Computed values

formula & space group & system & functional & off-diagonal share of the phonon thermal conductivity at 300 K (BTE, machine-learned force field, mass of one atomic species changed) [%] & relative contribution of four-phonon processes to the scattering of heat-carrying modes at 300 K, from the Boltzmann transport equation with a machine-learned potential and one element's atomic mass modified [%] & κ-weighted median phonon MFP at 300 K with mass substitution on one element (Boltzmann transport, ML force field) [nm] & a-axis lattice thermal conductivity at 300 K (BTE, machine-learned potential, atomic mass of one element modified) [W/m-K] & κph,b (300 K, BTE with an ML potential, modified mass for one atomic species) [W/m-K] & c-axis κL at 300 K (MLIP, phonon BTE, one element's mass modified) [W/m-K] \\
\hline
MgB2C2 & Pnnm, No. 58 & temperature: 300, mass of: Mg, mass: 9.0 & Boltzmann equation in PET-MAD, on a structure that the potential relaxed and DFT didn't, with Mg's mass set to 9 & 0.59 & 4.6 & 44.8 & 62.75 & 17.07 & 102.52 \\
Li3Y3Mo2O12 & Ia-3d, No. 230 & temperature: 300, mass of: Y, mass: 175.0 & Boltzmann equation in PET-MAD, on a structure that the potential relaxed and DFT didn't, with Y's mass set to 175 & 29.29 & 4.9 & 64.1 & 2.97 & 2.97 & 2.97 \\
CuPtO2 & Pmna & temperature: 300, mass of: Pt, mass: 106.4 & Boltzmann equation in PET-MAD, on a structure that the potential relaxed and DFT didn't, with Pt's mass set to 106.4 & 0.65 & 14.7 & 85.4 & 30.47 & 21.88 & 25.84 \\
GeTeS & I4_1/acd, No. 142 & temperature: 300, mass of: S, mass: 127.6 & Boltzmann equation in PET-MAD, on a structure that the potential relaxed and DFT didn't, with S's mass set to 127.6 & 29.97 & 16.2 & 7.0 & 0.30 & 0.30 & 0.39 \\
Gd3ScO6 & Ia-3, No. 206 & temperature: 300, mass of: Sc, mass: 157.2 & Boltzmann equation in PET-OMat, on a structure that the potential relaxed and DFT didn't, with Sc's mass set to 157.2 & 14.44 & 4.4 & 64.4 & 4.98 & 4.98 & 4.98 \\
K2BiSc5Te10 & C2/m, No. 12 & temperature: 300, mass of: K, mass: 204.4 & Boltzmann equation in PET-MAD, on a structure that the potential relaxed and DFT didn't, with K's mass set to 204.4 & 16.83 & 14.3 & 11.1 & 0.40 & 1.18 & 0.62 \\
ordered Ga0.5Al0.5N & I-42d, No. 122 & temperature: 300, mass of: Al, mass: 65.4 & Boltzmann equation in PET-MAD, on a structure that the potential relaxed and DFT didn't, with Al's mass set to 65.4 & 0.53 & 4.4 & 236.6 & 171.60 & 171.60 & 154.88 \\
ZnTa2O6 & P4_2/mnm, No. 136 & temperature: 300, mass of: Ta, mass: 121.8 & Boltzmann equation in PET-MAD, on a structure that the potential relaxed and DFT didn't, with Ta's mass set to 121.8 & 21.63 & 14.6 & 5.0 & 4.10 & 4.10 & 3.18 \\
MgVF4 & Pnma, No. 62 & temperature: 300, mass of: Mg, mass: 50.9 & Boltzmann equation in PET-OMat, on a structure that the potential relaxed and DFT didn't, with Mg's mass set to 50.9 & 6.00 & 7.0 & 18.6 & 5.18 & 4.53 & 13.56 \\
BeGa2GeN4 & I-4, No. 82 & temperature: 300, mass of: Be, mass: 65.4 & Boltzmann equation in PET-MAD, on a structure that the potential relaxed and DFT didn't, with Be's mass set to 65.4 & 0.18 & 3.1 & 140.2 & 68.64 & 68.64 & 60.95 \\
NaCuCo2O4 & P-3m1, No. 164 & temperature: 300, mass of: Na, mass: 63.5 & Boltzmann equation in PET-MAD, on a structure that the potential relaxed and DFT didn't, with Na's mass set to 63.5 & 0.30 & 6.9 & 41.4 & 55.18 & 55.18 & 15.19 \\
BiMnTiO5 & Pbam, No. 55 & temperature: 300, mass of: Ti, mass: 178.5 & Boltzmann equation in PET-OMat, on a structure that the potential relaxed and DFT didn't, with Ti's mass set to 178.5 & 35.17 & 14.9 & 3.1 & 1.58 & 1.48 & 2.03 \\
MgZn2O3 & I-4m2, No. 119 & temperature: 300, mass of: Mg, mass: 180.9 & Boltzmann equation in PET-MAD, on a structure that the potential relaxed and DFT didn't, with Mg's mass set to 180.9 & 0.75 & 6.5 & 82.7 & 32.28 & 32.28 & 20.62 \\
Li3Nb4Ru3RhSn4 & P-43m, No. 215 & temperature: 300, mass of: Sn, mass: 72.6 & Boltzmann equation in PET-MAD, on a structure that the potential relaxed and DFT didn't, with Sn's mass set to 72.6 & 4.08 & 3.8 & 40.2 & 6.37 & 6.37 & 6.37 \\
CdAsP & P4_12_12, No. 92 & temperature: 300, mass of: As, mass: 121.8 & Boltzmann equation in PET-MAD, on a structure that the potential relaxed and DFT didn't, with As's mass set to 121.8 & 2.75 & 10.9 & 140.3 & 4.47 & 4.47 & 3.58 \\
KVO2 & R-3m, No. 166 & temperature: 300, mass of: K, mass: 10.0 & Boltzmann equation in PET-OMat, on a structure that the potential relaxed and DFT didn't, with K's mass set to 10 & 7.74 & 6.8 & 5.2 & 7.03 & 7.03 & 4.07 \\